Computed values

antipolar orthorhombic (Pbca) ZrO2 with Al on 12.5% of the cation sites and compensating vacancies on 3.12% of the O sites, stress-free, one quasi-random Zr28Al4O62 cell | LDA (remark: not checked against measurements) | shortest pseudocubic lattice parameter 4.970 Å | median of the three pseudocubic lattice parameters 5.012 Å | max(a$_{pc}$, b$_{pc}$, c$_{pc}$) 5.128 Å
Al/Ta co-doped tetragonal HfO$_2$ (P42/nmc) with 6.25% Al and 6.25% Ta on the cation sites, cell and ions relaxed to zero stress, single Hf$_{28}$Al$_2$Ta$_2$O$_{64}$ SQS cell | r²SCAN (remark: not checked against measurements; the tetragonal cell is distorted, and is tetragonal only on average) | shortest pseudocubic lattice parameter 5.042 Å | median of the three pseudocubic lattice parameters 5.082 Å | max(a$_{pc}$, b$_{pc}$, c$_{pc}$) 5.245 Å